DFT results

r²SCAN predicts that W on Pd's site in amorphous Pd78Cu6Si16 (mean over sites) (remark: not checked against measurements; a learned potential made the glass; sites were chosen for an easy hop of the host's atom) has a ΔE‡ for the hop into a neighboring Pd vacancy of 0.55 eV.

LDA gives polar orthorhombic (Pca21) ZrO2 with Sc on 12.5% of the cation sites and F on 6.25% of the anion sites (stress-free, one quasi-random Zr28Sc4O60F4 cell, lowest unconstrained path found for polarization reversal in 32 formula units) (remark: not checked against measurements) a ferroelectric switching energy barrier of 44.4 meV per formula unit.

r2SCAN+rVV10//rev-vdW-DF2 predicts that the elementary step Ni(CO)2* → Ni(CO)* + CO* over (Ni,Si)-terminated NiSi(010) indexed with b < a < c (remark: the same calculation in rev-vdW-DF2 missed its lab check) has a barrier height from the adsorbed reactant to the transition state of 0.01 eV.

RPBE//r2SCAN+rVV10 predicts that the reaction pyrrole → NC4H4* + H* (by N-H scission) on Mo (110), bare (lateral cell area: 1.12 nm²) (remark: not checked against measurements) has a reaction energy from the separated reactants to the adsorbed products, with the surface annealed of -1.28 eV.

HSE predicts that W-site Ru in free-standing 2H-WSe2 single layer (remark: a hybrid suits the metal reservoir poorly; a lower bound, as the guest's own compounds aren't counted; not checked against measurements) has a formation energy of the neutral defect (W-rich, Ru from hcp Ru) of 1.83 eV and a formation energy of the neutral defect (Se-rich, Ru from hcp Ru) of -0.11 eV.

r²SCAN predicts that an O atom (bonded to 2 Ga and 1 Zn; 3.05 Å from the defect) at an O vacancy holding one H (charge +1; as H on metal; the missing O was bonded to 2 In and 2 Zn; nearest metals Zn at 1.7 Å, In at 2.3 Å, Zn at 2.4 Å, In at 2.8 Å and Zn at 4.3 Å) in amorphous InGaZnO4 of low density (5.24 g/cm³) (remark: such values missed their lab check; a learned potential made the glass; includes a lasting rearrangement of the glass) has a ¹⁷O NMR quadrupolar coupling parameter C_Q of 3.77 MHz and an asymmetry parameter of the nuclear quadrupole interaction of 0.78.

HSE gives interstitial O near the a-Al2O3/a-InGaZnO4 interface (5.3 Å into the amorphous InGaZnO4 from interface 2, bonded to 1 Ga + 1 O + 1 Zn at charge +2, bonded to 1 Ga + 2 In at charge -2) (remark: one site in one model; this method missed its lab check; includes rebonding) an E − EV of amorphous InGaZnO4 for the vertical +1 → 0 transition of 3.12 eV, a reorganization energy in the final charge state, q = +1 → 0 of 1.70 eV, an E − EV of amorphous InGaZnO4 for the vertical 0 → +1 transition of 0.26 eV, a reorganization energy in the final charge state, q = 0 → +1 of 1.16 eV and a ΔQ (+1/0) of 5.2 amu^½ Å.

RPBE predicts that a substitutional rhenium atom in fcc gold has an on-site magnetic moment of the solute of 1.8 μB and a change in total magnetic moment due to the defect of 2.2 μB.

HSE06 on r2SCAN+rVV10 geometries predicts that a freestanding ZnO thin film with (0001) orientation and 3 cation layers derived from the wurtzite structure (P63mc) (2×2 in-plane supercell, A = 36 Å², 2 OH⁻ added to the positive termination and an equal number of H⁺ to the negative one) (remark: not checked against measurements) has a surface energy per unit area (mean of both faces, relative to the crystal and free H2O at 0 K) of 0.45 J/m2 and an excess energy over bulk wurtzite (space group P63mc) and isolated H2O at 0 K of 167.5 meV per cation.

r2SCAN+rVV10//rev-vdW-DF2 gives the elementary step CH2CHCHCHCHCH* + * → CH2CHCHCCHCH* + H* on Cu(111) (remark: the same calculation in rev-vdW-DF2 missed its lab check) a barrier height from the adsorbed reactant to the transition state of 1.13 eV.

transition-state theory on rev-vdW-DF2//r2SCAN+rVV10 (no better than guessing on published processes) predicts that the initial uptake of tricarbonyl(1,3-cyclohexadiene)ruthenium after the inhibitor bis(dimethylamino)dimethylsilane (100 Pa; a layer with a one-molecule gap in each cell wherever it stays) on clean Ru(0001) surface versus an a-SiO2 surface with 4.1 OH groups per nm² (precursor pressure of 10 Pa) (remark: this method missed its lab check on sticking probabilities; first steps on ideal surfaces, not a film's selectivity; one patch of a glass that a learned potential made; the limits are for a further step that takes 1 s or no time; the slab has a lower form; this approach missed its lab check on selectivity; uptake on Ru(0001) may be too high; uptake on SiO2 may be too high) has a log10 uptake-rate ratio, Ru(0001) over SiO2, at 150 °C (lower bound) of 15.4 and an upper limit of log10 of the uptake rate on Ru(0001) over that on SiO2 at 150 °C of 16.9.

optB88-vdW//rev-vdW-DF2 predicts that the conversion of adsorbed AlH(CH3)2 and adsorbed TaCl5 into adsorbed AlH(CH3)2Cl and adsorbed TaCl4 on Al-terminated Al3Ta(110) (remark: the same calculation in rev-vdW-DF2 missed its lab check) has a ΔE‡ from the separately adsorbed reactants of 0.44 eV.

HISS + transition-state theory with r2SCAN prefactors predicts that H at an interstitial site in amorphous In-Ga-Zn oxide (In:Ga:Zn = 4:1:1 at. ratio) (sample-averaged) (remark: a learned potential made the glass; the activation energy is too high, to judge by measurements) has a log₁₀(D / cm² s⁻¹) in charge state +1 at 100 °C of -21.4, a log₁₀(D / cm² s⁻¹) in charge state +1 at 200 °C of -17.2, a log₁₀(D / cm² s⁻¹) in charge state +1 at 300 °C of -14.4 and a log₁₀(D / cm² s⁻¹) in charge state +1 at 400 °C of -12.4.

rev-vdW-DF2 with HSE06 band edges predicts that Na on Al's site in AlSb in F-43m (with the pure elements as reservoirs) (remark: not checked against measurements) has a formation energy ΔEf with the Fermi level at the center of the bandgap of 1.51 eV and a favored charge state for the Fermi level at the gap center of -1 e.

a collision-limit estimate on r2SCAN-D4//PBE0-D3(BJ) gives the gas-phase reaction InMe2(SMe) → InMe2 + SMe (remark: not checked against measurements) an upper limit of log10 k∞ (k∞ in s⁻¹) at 200 °C of -13.9, an upper limit of log10 k∞ (k∞ in s⁻¹) at 300 °C of -8.3 and an upper limit of log10 k∞ (k∞ in s⁻¹) at 400 °C of -4.3.

r2SCAN+rVV10 gives the antipolar Pbca polymorph of ZrO2 co-substituted with gallium (3.12% of metal sites) and scandium (3.12% of metal sites) and compensated by oxygen vacancies (1.56% of oxygen sites) (relaxed lattice parameters and positions (zero stress), one Zr30GaScO63 SQS, no configurational averaging) (remark: not checked against measurements) a shortest cell edge in the pseudocubic setting of 5.028 Å, a length of the middle pseudocubic axis of 5.085 Å and a largest of the three pseudocubic cell lengths of 5.246 Å.

harmonic transition-state theory on r2SCAN+rVV10//rev-vdW-DF2 gives the reaction RhCl3* + AlI2* → AlClI2* + RhCl2* on Al/Rh-terminated RhAl(110) (remark: the same calculation in rev-vdW-DF2 missed its lab check on barriers; a pose with a barely broken bond is lower; close to its periodic image, so may depend on the cell's size) a log10 k_fwd (s⁻¹ per site, unit coverages) at 200 °C of 7.5, a log10 k_fwd (s⁻¹ per site, unit coverages) at 300 °C of 8.3, a log10 k_fwd (s⁻¹ per site, unit coverages) at 400 °C of 9.0 and a log10 of the backward rate constant in site⁻¹ s⁻¹ at 300 °C and unit coverages of 1.0.

r2SCAN-D4//ωB97X-D3(BJ) predicts that the gas-phase DEA channel SnH2(CH=CH2) + e⁻ → SnH2⁻ + C2H3 (remark: not checked against measurements) has a thermodynamic threshold energy at 0 K of 0.70 eV.

r²SCAN predicts that interstitial lithium diffusion in cubic BN (boron nitride) in F-43m, no. 216 (path: the lowest for long-range travel, charge +1) (remark: not checked against measurements) has an activation energy for migration of 1.78 eV, a migration volume ΔVm = ∂Em/∂P of 1.1 Å^3, a ∂Em/∂ε_biax in the (001) plane, tensile strain positive of -41 meV/%, a (∂Em/∂ε)_min over orientations, uniaxial stress along [110], tension positive of -76 meV/% and a (∂Em/∂ε)_max over orientations, uniaxial stress along [110], tension positive of 35 meV/%.

PBE0-D3(BJ)//ωB97X-D3(BJ) gives the electron-induced dipolar dissociation of gaseous CdH2 into H⁻ and CdH⁺ (remark: not checked against measurements) a thermodynamic threshold energy at 0 K of 9.95 eV.

r2SCAN-D4//ωB97X-D3(BJ) gives the reaction RuH(PF3)4(g) + e⁻ → RuH(PF3)3(g) + PF3⁻(g) (remark: not checked against measurements) a thermodynamic threshold energy at 0 K of 2.07 eV.

r²SCAN predicts that an O atom (bonded to 2 In, 1 Ga and 1 Zn at 1.93 to 2.22 Å) in amorphous In-Ga-Zn-O (In:Ga:Zn = 2:2:1) (quenched, defect-free, sample ID 4) (remark: such values missed their lab check; a learned potential made the glass) has a ¹⁷O NMR quadrupolar coupling parameter C_Q of 3.13 MHz and an asymmetry parameter of the nuclear quadrupole interaction of 0.32.

r2SCAN+rVV10 gives Li-In co-doped h-BN-like ZnO (8.33% Li, 8.33% In of cation sites), constrained to be planar (relaxed lattice parameters and positions (zero stress), one Zn40Li4In4O48 SQS, no configurational averaging) (remark: the same calculation in HSE06 missed its lab check) a calculated electronic band gap (counting any defect levels) of 1.01 eV.

RPBE predicts that Si occupying Ru sites at a symmetric tilt boundary in CsCl-type RuAl (Σ = 5, boundary plane (310), tilt axis [001]) (1.18 solute atoms/nm²) (remark: not checked against measurements) has a segregation energy from the same sort of site in bulk RuAl (negative if bound) at the most stable site of -1.63 eV.

HSE gives a Si atom (bonded to 2 O at 1.61 to 1.62 Å, 1 N at 1.83 Å and 1 Si at 2.33 Å; 2.3 Å from the defect's centre; 0.9 Å into the amorphous Si4O5N2 from the interface) at interstitial H (charge +1; 1.7 Å into the amorphous Si4O5N2 from the interface) in a stack of Si4O5N2 film on the Si(001) substrate (remark: one small model of the interface) an IAO partial charge on Si in the ground state of 1.28 e.

r2SCAN+rVV10 on r2SCAN geometries gives an extra Mg atom in OSG (SiCOH) with a CH3:Si ratio of 1:3 (Fermi level at the middle of the band gap) (remark: not checked against measurements; the glass is a bond-switching model) a charge state with the lowest formation energy of 2 e.

scalar-relativistic PBE0 gives an isolated pair of neutral Sc and Cs atoms (lowest electronic state found, relative to the separate atoms) (remark: not checked against measurements) an interaction potential at an internuclear distance of 2 Å of 5.464 eV, an interaction potential at an internuclear distance of 2.2 Å of 2.604 eV, an interaction potential at an internuclear distance of 2.4 Å of 1.205 eV, an interaction potential at an internuclear distance of 2.6 Å of 0.499 eV, an interaction potential at an internuclear distance of 2.8 Å of 0.112 eV and an interaction potential at an internuclear distance of 3 Å of -0.108 eV.

PBE0-D3(BJ) gives gaseous Mo(SiMe3)F5 a distance from the central Mo to the ligand Si atom of 2.617 Å, a r_min(Mo–F), centre to ligand of 1.840 Å, a longest Mo-F bond length, centre to ligand of 1.860 Å, an IAO partial charge of the central Mo atom of 1.94 e and a q_Bader(Mo), central atom of 2.44 e.

r2SCAN+rVV10 gives a C atom (in C2H5O; bonded to 3 H and C) of reacted EtOH (split into C2H5O (on Ga) and H (on N)) on clean GaN(10-10) surface (1.01 nm⁻² coverage) (remark: other products may be lower) a d_min(C–H) of 1.09 Å, a longest C–H bond length of 1.11 Å, a d_C-C of 1.53 Å and a height h above the top non-H atom of the adsorbate-free slab of 2.5 Å.

r2SCAN+SOC + Boltzmann transport with a constant mean free path gives rhombohedral InMo6S8 in R-3, no. 148 (structure optimized with r2SCAN) (remark: the same calculation in r2SCAN missed its lab check; the mean Hall coefficient's sign depends on the scattering that is assumed) an ordinary RH at 295 K (H ∥ a, low-field limit, negative if electron-like) of 1.45 ×10⁻¹⁰ m³/C, a RH (ordinary, B → 0, B ∥ c, T = 295 K, negative if electron-like) of 10.8 ×10⁻¹⁰ m³/C and a direction-averaged ordinary low-field Hall coefficient RH at 295 K (negative for electrons) of 4.57 ×10⁻¹⁰ m³/C.

r2SCAN-D4//ωB97X-D3(BJ) gives the gas-phase dissociation MoCp(NH2)2 → MoCp(NH2) + NH2 (remark: not checked against measurements; a ground state's spin is unsure) a D_0 of 3.14 eV.

r2SCAN+rVV10 predicts that perovskite SrTiO3 with 1 Ba for Sr in 4 formula units ((001) film at -1% biaxial strain, space group P4mm, pseudocubic axes a ≤ b) (remark: not checked against measurements; for one orientation of the dopants; omits the quantum motion that keeps real SrTiO3 non-polar; includes local shifts around the defects) has an average a-axis polar displacement of titanium atoms of 0.000 Å, a mean Ti polar displacement along the b axis of 0.000 Å and an avg. Ti polar shift ∥ c of 0.112 Å.